Computed values

With PET-OMat-S (machine-learned potential), we obtain for Ti2Mo2CN3 [P3m1, #156] a lowest optical phonon at the zone centre (negative if imaginary) of 107.7 cm⁻¹.